Relaxed structures from a DFT study of Al on Si's site at the perfect screw dislocation in SiC (F-43m)

They can include metastable forms and reference structures, such as a clean host or a free molecule. Learned potentials proposed many of the starting structures, and made any amorphous part.

The defect in the dipole's cell (AlC288Si287, charge -1), relaxed in r2SCAN:
576
Lattice="16.3671 -15.1168 1.5399 15.8743 15.1168 -1.5401 0 0 12.3218" pbc="T T T"
Si 23.152 7.87 -0.745
C 10.642 7.187 -0.567
C 21.358 7.276 -0.587
Si 10.643 5.307 -0.518
Si 12.421 7.831 -0.462
Si 19.55 10.425 -0.457
C 14.236 4.706 -0.38
C 19.58 4.759 -0.436
Si 16.011 5.356 -0.375
C 16.001 7.243 -0.407
Si 17.779 7.89 -0.436
C 12.421 9.713 -0.432
C 17.77 9.779 -0.395
Si 14.191 10.365 -0.361
Si 14.264 2.82 -0.272
C 14.177 12.249 -0.249
Si 15.934 12.909 -0.218
C 10.922 -0.393 0.047
Si 31.337 0.304 0.024
Si 23.103 0.404 -0.012
C 15.88 14.795 -0.023
Si 4.422 0.37 0.069
C 19.746 -2.813 0.288
Si 10.876 -2.281 0.295
C 4.374 2.249 0.297
Si 27.682 2.776 0.331
Si 21.528 -2.179 0.363
C 25.904 2.116 0.423
C 9.127 -2.991 0.523
Si 6.147 2.872 0.502
Si 9.093 -4.819 0.602
C 6.143 4.756 0.58
C 23.397 -5.35 0.652
Si 24.061 5.344 0.699
C 24.063 7.233 0.742
C 7.283 -5.362 0.843
Si 7.937 5.346 0.812
C 7.943 7.231 0.766
Si 25.189 -4.736 0.893
C 25.188 -2.865 0.917
C 22.258 4.785 0.924
Si 9.736 7.837 0.927
Si 22.256 2.921 1.003
Si 20.462 7.906 0.99
C 20.46 9.798 1.037
Si 5.421 -2.136 1.146
C 8.27 -0.462 1.121
C 9.805 2.144 1.074
C 11.553 4.682 1.067
Si 13.331 5.327 1.134
Si 18.685 5.381 1.113
C 13.323 7.212 1.097
C 18.679 7.27 1.087
Si 15.099 7.86 1.133
Si 11.514 10.347 1.093
C 3.65 -2.799 1.204
Si 26.931 -2.27 1.21
C 20.49 2.25 1.214
Si 11.576 2.796 1.177
C 16.909 4.735 1.175
C 15.091 9.746 1.171
Si 16.864 10.397 1.172
C 15.165 2.192 1.306
Si 16.932 2.847 1.282
C 16.838 12.283 1.286
C 26.836 -0.385 1.474
C 18.748 -0.294 1.532
Si 9.947 0.267 1.461
Si 15.226 0.305 1.509
Si 20.489 0.356 1.452
C 13.472 -0.352 1.555
C 5.318 -0.256 1.577
Si 1.75 0.339 1.552
Si 28.639 0.271 1.556
Si 13.517 -2.238 1.745
C 15.409 -12.925 1.751
Si 17.174 -12.268 1.773
C 17.075 -2.836 1.762
Si 18.845 -2.18 1.774
C 28.599 2.159 1.816
Si 3.475 2.877 1.84
C 17.153 -10.382 1.878
Si 13.572 -9.797 1.918
Si 18.928 -9.735 1.938
Si 15.343 -7.26 1.917
C 15.331 -5.373 1.88
Si 17.108 -4.722 1.876
C 11.753 -2.889 1.851
C 11.79 -10.444 1.985
C 13.564 -7.908 1.955
C 18.921 -7.851 1.963
C 20.692 -5.329 2.005
Si 11.763 -4.774 1.957
C 22.41 -2.806 1.975
Si 8.18 -2.249 2.01
Si 9.983 -7.288 2.123
Si 20.704 -7.207 2.057
C 9.984 -5.408 2.122
Si 22.482 -4.673 2.115
Si 6.998 0.446 2.106
C 7.053 2.309 2.095
Si 24.978 2.801 2.109
C 24.978 4.697 2.167
Si 23.155 7.878 2.336
Si 6.376 -4.696 2.446
C 8.858 4.699 2.426
C 26.107 -5.406 2.465
C 6.385 -2.794 2.54
Si 23.127 0.443 2.533
C 23.166 2.317 2.5
Si 8.859 2.808 2.492
Si 21.363 5.392 2.507
C 10.638 7.204 2.513
C 21.362 7.277 2.497
Al 24.286 -2.227 2.569
C 19.582 4.761 2.646
Si 10.645 5.318 2.561
Si 12.419 7.838 2.618
Si 17.778 7.888 2.644
C 12.414 9.723 2.649
Si 19.548 10.419 2.623
C 27.876 -2.889 2.74
C 14.232 4.701 2.7
Si 16.009 5.353 2.705
C 16 7.24 2.673
C 17.769 9.775 2.685
Si 14.187 10.37 2.719
Si 2.727 -2.176 2.81
Si 29.633 -2.239 2.846
C 12.481 2.158 2.781
C 17.83 2.225 2.842
Si 14.256 2.814 2.809
Si 19.598 2.874 2.753
C 14.166 12.256 2.832
Si 15.928 12.911 2.863
C 29.592 -0.352 3.041
C 21.428 -0.251 3.015
Si 12.535 0.278 3.044
Si 17.875 0.336 3.041
C 10.731 -0.376 3.132
C 2.63 -0.292 3.059
C 16.126 -0.322 3.077
Si 31.341 0.306 3.085
Si 4.364 0.361 3.142
C 15.867 14.798 3.061
Si 26.048 0.266 3.161
C 18.076 -12.891 3.291
Si 14.497 -12.305 3.325
C 14.417 -2.867 3.301
Si 16.181 -2.209 3.269
C 14.476 -10.414 3.433
Si 16.253 -9.763 3.427
C 18.011 -5.339 3.443
Si 14.438 -4.752 3.412
C 19.754 -2.799 3.384
Si 10.834 -2.252 3.375
Si 21.539 -2.14 3.404
C 4.372 2.251 3.378
Si 27.697 2.799 3.421
C 19.828 -10.357 3.486
C 16.243 -7.875 3.459
Si 12.668 -7.286 3.513
Si 18.023 -7.226 3.485
C 12.664 -5.401 3.483
Si 19.795 -4.689 3.499
C 25.934 2.16 3.528
Si 10.892 -9.809 3.572
Si 21.609 -9.721 3.624
C 10.888 -7.925 3.618
C 21.608 -7.841 3.631
C 9.045 -2.82 3.599
C 24.38 -0.389 3.564
Si 6.136 2.926 3.592
C 23.407 -5.347 3.73
Si 9.064 -4.744 3.679
C 6.138 4.785 3.667
Si 23.401 -7.23 3.786
Si 24.058 5.339 3.779
C 7.944 7.236 3.848
C 24.062 7.23 3.819
C 7.279 -5.345 3.924
Si 7.941 5.352 3.893
Si 25.225 -4.792 3.989
C 22.262 4.759 4.014
Si 9.739 7.83 4.027
C 25.303 -2.994 4.128
Si 22.269 2.869 4.093
C 11.547 4.672 4.146
Si 20.458 7.905 4.071
C 20.453 9.791 4.119
Si 5.422 -2.157 4.224
C 9.785 2.117 4.176
Si 13.329 5.322 4.214
Si 18.684 5.38 4.194
C 13.322 7.209 4.174
C 18.677 7.268 4.167
Si 15.1 7.859 4.212
C 15.092 9.746 4.248
Si 11.517 10.341 4.189
C 3.65 -2.81 4.282
Si 27 -2.287 4.312
C 20.494 2.25 4.298
Si 11.567 2.78 4.264
C 16.908 4.735 4.255
Si 16.866 10.398 4.251
C 15.164 2.192 4.383
Si 16.931 2.848 4.361
C 16.842 12.286 4.363
Si 20.545 0.366 4.524
C 13.471 -0.355 4.603
C 27.046 -0.389 4.563
C 5.259 -0.29 4.634
C 18.779 -0.285 4.611
Si 1.748 0.339 4.642
Si 15.222 0.304 4.571
Si 28.735 0.278 4.638
Si 6.979 0.419 4.62
Si 9.901 0.242 4.718
C 15.411 -12.923 4.828
C 17.081 -2.83 4.848
Si 13.513 -2.241 4.813
Si 17.175 -12.268 4.851
C 11.749 -2.896 4.908
Si 18.851 -2.171 4.859
C 28.623 2.166 4.896
Si 3.474 2.877 4.923
C 17.155 -10.381 4.957
Si 13.578 -9.789 5.001
Si 18.931 -9.733 5.018
C 13.569 -7.901 5.038
C 18.924 -7.848 5.042
Si 15.347 -7.255 4.999
C 15.335 -5.369 4.963
Si 11.761 -4.778 5.025
Si 17.112 -4.717 4.959
C 11.802 -10.428 5.07
Si 20.709 -7.208 5.135
C 20.701 -5.324 5.085
C 22.495 -2.812 5.084
Si 9.981 -7.29 5.185
C 9.981 -5.409 5.171
Si 22.494 -4.697 5.199
C 24.392 -0.448 5.199
C 7.042 2.241 5.153
Si 24.964 2.797 5.186
C 24.97 4.696 5.25
Si 8.173 -2.301 5.267
Si 23.152 7.87 5.416
Si 6.366 -4.71 5.535
Si 24.318 -2.294 5.478
C 8.85 4.69 5.505
C 26.11 -5.42 5.584
C 6.366 -2.821 5.642
C 8.263 -0.471 5.606
C 23.163 2.247 5.608
Si 8.839 2.799 5.57
Si 10.644 5.304 5.642
Si 21.359 5.396 5.579
C 10.644 7.182 5.594
C 21.359 7.276 5.574
C 19.581 4.76 5.726
Si 12.423 7.829 5.7
Si 17.779 7.89 5.724
C 12.424 9.712 5.731
Si 19.55 10.425 5.703
Si 19.596 2.873 5.831
C 14.236 4.706 5.78
Si 16.011 5.356 5.786
C 16.001 7.243 5.753
C 17.771 9.779 5.766
Si 14.194 10.364 5.8
C 27.891 -2.894 5.857
Si 2.733 -2.17 5.889
Si 29.64 -2.24 5.945
C 12.499 2.162 5.862
C 17.827 2.225 5.922
Si 14.264 2.82 5.889
C 14.182 12.25 5.915
Si 15.938 12.909 5.944
C 2.661 -0.286 6.143
C 21.379 -0.288 6.121
Si 26.025 0.244 6.054
Si 12.617 0.278 6.122
Si 17.871 0.337 6.111
C 15.882 14.796 6.138
C 10.922 -0.393 6.208
C 29.596 -0.353 6.155
C 16.111 -0.32 6.153
Si 31.342 0.306 6.184
Si 4.422 0.37 6.23
Si 23.099 0.424 6.162
Si 16.175 -2.206 6.348
C 18.074 -12.89 6.372
Si 14.509 -12.296 6.407
C 14.407 -2.861 6.381
C 14.484 -10.408 6.514
Si 16.257 -9.76 6.507
C 16.247 -7.874 6.539
C 18.015 -5.34 6.524
Si 14.433 -4.748 6.492
C 19.771 -2.808 6.462
Si 10.876 -2.281 6.456
Si 21.552 -2.157 6.509
C 4.374 2.25 6.458
Si 27.687 2.782 6.492
C 19.828 -10.355 6.568
Si 12.665 -7.281 6.594
Si 18.026 -7.226 6.566
C 12.656 -5.394 6.564
Si 19.799 -4.694 6.581
C 25.909 2.125 6.588
Si 10.887 -9.804 6.652
Si 21.608 -9.715 6.715
C 10.88 -7.912 6.699
C 21.609 -7.835 6.716
C 9.126 -2.991 6.684
Si 6.147 2.871 6.662
C 6.143 4.756 6.74
C 23.402 -5.341 6.818
Si 9.093 -4.819 6.763
Si 23.404 -7.23 6.871
Si 24.062 5.345 6.86
C 7.943 7.229 6.927
C 24.064 7.234 6.903
C 7.283 -5.362 7.004
Si 7.938 5.343 6.972
Si 25.191 -4.738 7.067
C 22.258 4.787 7.088
Si 9.739 7.827 7.087
C 25.171 -2.818 7.161
C 9.805 2.143 7.234
Si 22.259 2.925 7.166
C 11.554 4.679 7.227
C 18.679 7.27 7.248
Si 20.462 7.906 7.151
C 20.46 9.798 7.198
Si 5.421 -2.136 7.306
C 8.27 -0.462 7.282
Si 11.577 2.794 7.338
C 16.909 4.736 7.336
Si 13.332 5.325 7.295
Si 18.685 5.382 7.274
C 13.324 7.21 7.257
Si 15.101 7.859 7.294
C 15.093 9.745 7.332
Si 11.519 10.341 7.255
Si 16.865 10.396 7.333
C 3.65 -2.799 7.364
Si 26.958 -2.254 7.382
C 20.493 2.251 7.377
Si 16.932 2.848 7.443
C 16.841 12.283 7.448
C 15.164 2.193 7.467
C 26.858 -0.375 7.635
Si 9.947 0.266 7.621
Si 20.487 0.356 7.614
C 13.472 -0.352 7.716
C 5.317 -0.256 7.738
C 18.749 -0.293 7.694
Si 1.752 0.339 7.713
Si 15.225 0.306 7.67
Si 28.655 0.278 7.715
C 15.412 -12.922 7.912
Si 17.176 -12.266 7.934
C 17.081 -2.834 7.923
Si 13.516 -2.237 7.906
Si 18.852 -2.177 7.938
C 17.155 -10.379 8.039
C 15.334 -5.371 8.04
Si 17.111 -4.72 8.037
C 11.752 -2.889 8.011
C 28.603 2.162 7.977
Si 3.475 2.876 8.001
C 11.794 -10.439 8.146
Si 13.575 -9.794 8.078
Si 18.931 -9.732 8.099
C 13.566 -7.905 8.116
C 18.926 -7.845 8.124
Si 15.346 -7.257 8.078
Si 11.762 -4.774 8.118
Si 20.71 -7.204 8.219
C 20.705 -5.316 8.169
C 22.504 -2.791 8.199
Si 8.18 -2.249 8.171
Si 9.983 -7.287 8.284
C 9.984 -5.407 8.283
Si 22.501 -4.691 8.296
Si 6.998 0.445 8.267
C 7.052 2.309 8.255
Si 24.981 2.804 8.266
C 24.979 4.697 8.328
Si 23.155 7.878 8.497
C 26.11 -5.413 8.626
Si 6.376 -4.696 8.607
C 8.858 4.696 8.587
C 6.385 -2.794 8.701
Si 24.305 -2.252 8.739
Si 23.115 0.446 8.656
C 23.173 2.314 8.667
Si 8.859 2.806 8.652
Si 10.646 5.314 8.721
Si 21.362 5.393 8.669
C 10.64 7.198 8.672
C 21.362 7.278 8.658
C 19.582 4.761 8.807
C 16 7.24 8.834
Si 12.421 7.835 8.779
Si 17.778 7.888 8.805
C 12.416 9.719 8.808
C 17.77 9.775 8.846
Si 19.548 10.42 8.784
C 27.881 -2.892 8.905
C 12.481 2.158 8.942
Si 19.598 2.874 8.915
C 14.232 4.701 8.861
Si 16.008 5.353 8.867
Si 14.189 10.368 8.88
Si 2.729 -2.176 8.971
Si 29.641 -2.239 9.01
C 17.83 2.225 9.003
Si 14.256 2.813 8.97
C 14.171 12.254 8.993
Si 15.931 12.91 9.025
C 29.595 -0.352 9.203
C 2.631 -0.293 9.22
C 16.125 -0.322 9.237
C 21.433 -0.257 9.179
Si 12.534 0.278 9.205
Si 17.874 0.337 9.203
Si 31.345 0.306 9.247
C 15.867 14.796 9.223
C 10.73 -0.376 9.293
Si 26.066 0.262 9.303
Si 4.365 0.36 9.303
Si 16.18 -2.208 9.428
C 18.077 -12.891 9.452
Si 14.501 -12.302 9.486
C 14.416 -2.867 9.46
C 19.766 -2.799 9.542
Si 10.833 -2.252 9.536
C 4.371 2.25 9.539
C 14.478 -10.413 9.594
C 19.828 -10.357 9.647
Si 16.254 -9.762 9.588
C 16.244 -7.874 9.619
Si 18.025 -7.226 9.647
C 12.664 -5.401 9.643
C 18.013 -5.338 9.604
Si 14.437 -4.752 9.572
Si 21.546 -2.141 9.603
C 24.388 -0.462 9.638
Si 27.695 2.792 9.581
Si 10.893 -9.809 9.732
Si 12.669 -7.286 9.674
Si 19.797 -4.691 9.664
C 25.925 2.144 9.686
Si 21.608 -9.724 9.785
C 10.888 -7.925 9.779
C 21.606 -7.845 9.793
Si 9.064 -4.744 9.84
C 9.044 -2.82 9.76
Si 6.136 2.925 9.753
C 6.138 4.783 9.828
C 23.404 -5.364 9.898
Si 24.057 5.338 9.94
Si 23.4 -7.244 9.951
C 7.943 7.23 10.01
C 24.061 7.229 9.98
C 7.279 -5.345 10.085
Si 25.218 -4.82 10.144
Si 7.941 5.348 10.055
C 25.247 -2.994 10.211
C 22.262 4.756 10.175
Si 9.739 7.826 10.182
Si 20.458 7.905 10.232
C 9.785 2.117 10.337
Si 22.269 2.866 10.258
C 11.547 4.672 10.308
C 13.321 7.209 10.336
C 18.677 7.268 10.328
C 20.453 9.791 10.28
Si 11.515 10.337 10.345
C 3.651 -2.81 10.443
Si 5.423 -2.157 10.385
Si 11.566 2.78 10.426
C 16.908 4.735 10.416
Si 13.329 5.322 10.375
Si 18.683 5.381 10.355
Si 15.099 7.859 10.374
C 15.092 9.746 10.41
Si 16.866 10.398 10.412
Si 26.996 -2.288 10.461
C 15.164 2.192 10.544
C 20.494 2.248 10.458
Si 16.931 2.848 10.522
C 16.842 12.286 10.525
C 27.041 -0.397 10.715
Si 15.221 0.304 10.732
Si 20.546 0.364 10.691
C 13.47 -0.355 10.764
C 5.26 -0.29 10.795
C 18.778 -0.288 10.77
Si 1.748 0.339 10.804
Si 28.734 0.273 10.799
Si 6.979 0.419 10.782
Si 9.901 0.242 10.88
C 15.411 -12.924 10.989
Si 17.176 -12.268 11.012
C 17.077 -2.832 11.003
Si 13.513 -2.241 10.973
Si 18.847 -2.174 11.018
C 17.154 -10.382 11.118
C 15.333 -5.37 11.123
Si 17.109 -4.719 11.119
C 11.748 -2.896 11.068
C 28.619 2.161 11.056
Si 3.473 2.876 11.084
C 11.798 -10.434 11.231
Si 13.576 -9.792 11.161
Si 18.929 -9.735 11.179
C 13.567 -7.904 11.198
C 18.922 -7.851 11.204
Si 15.345 -7.257 11.16
C 20.696 -5.33 11.246
Si 11.76 -4.779 11.186
Si 9.981 -7.291 11.346
Si 20.706 -7.214 11.299
C 9.98 -5.41 11.332
C 22.48 -2.822 11.253
C 24.381 -0.48 11.312
C 7.042 2.241 11.314
Si 24.958 2.792 11.349
Si 22.487 -4.708 11.368
Si 8.173 -2.301 11.428
C 24.968 4.691 11.41
Si 24.305 -2.32 11.645
C 26.108 -5.424 11.73
Si 6.366 -4.709 11.696
Si 8.839 2.799 11.732
C 8.849 4.69 11.667
Si 21.359 5.395 11.739
C 6.367 -2.821 11.804
C 8.263 -0.471 11.767
C 23.163 2.235 11.767
C 27.884 -2.899 12.003
C 12.499 2.162 12.023
Si 19.595 2.873 11.992
Si 2.733 -2.17 12.05
Si 29.635 -2.243 12.1
C 17.826 2.224 12.082
Si 26.013 0.23 12.207
C 29.589 -0.357 12.317
C 2.661 -0.286 12.304
C 16.111 -0.321 12.313
C 21.378 -0.296 12.283
Si 12.617 0.278 12.283
Si 17.871 0.336 12.272
C 18.074 -12.892 12.534
C 14.406 -2.863 12.54
Si 16.173 -2.208 12.507
Si 14.507 -12.299 12.568
C 14.48 -10.412 12.675
C 19.827 -10.357 12.729
Si 16.254 -9.763 12.668
C 16.243 -7.877 12.7
Si 18.022 -7.23 12.727
C 12.655 -5.396 12.724
C 18.007 -5.345 12.683
Si 14.432 -4.75 12.653
Si 19.788 -4.698 12.742
Si 10.884 -9.808 12.814
Si 12.663 -7.283 12.755
Si 21.606 -9.717 12.876
C 10.879 -7.914 12.859
C 21.606 -7.84 12.877
Si 23.401 -7.232 13.032
